Calculated properties

Calculations on the formation of GaCl2(OOH)(H2O) and Ga(OH)2(NH2)(H2O) from H2O2 and Ga(OH)2(NHGaCl2(H2O))(H2O) in aqueous solution (undissociated molecules at 1 mol/L in pure water, no explicit solvent) with DLPNO-CCSD(T)/CBS//B3LYP-D4 plus ωB97M-V/SMD solvation (remark: checked against only a few measurements) yield a ΔG_rxn at 25 °C of 9.0 kJ/mol.

Calculations on the aqueous reaction H2O + Si(OH)3(SiH2SiH3) → Si(OH)4 + Si2H6 (undissociated molecules at 1 mol/L in pure water, no explicit solvent) with ωB97M-V/C-PCM//B3LYP-D4 (remark: checked against only a few measurements) yield a ΔG_rxn at 25 °C of -130.4 kJ/mol.

Calculations on Br2 + Zn(OH)(SeH)(H2O)2 → ZnBr(OH)(H2O)2 + SeHBr (in water) (undissociated molecules at 1 mol/L in pure water, no explicit solvent) with DLPNO-CCSD(T)/CBS//B3LYP-D4 plus ωB97M-V/SMD solvation (remark: checked against only a few measurements) yield a ΔG_rxn at 25 °C of -119.8 kJ/mol.

With r2SCAN-D4/SMD//B3LYP-D4, we obtain for the aqueous reaction H2O + [Si(O)(OSiH3)3]⁻ → SiH3(OH) + [Si(O)(OH)(OSiH3)2]⁻ (undissociated molecules at 1 mol/L in pure water, no explicit solvent) (remark: checked against only a few measurements) a ΔG_rxn at 25 °C of 8.2 kJ/mol.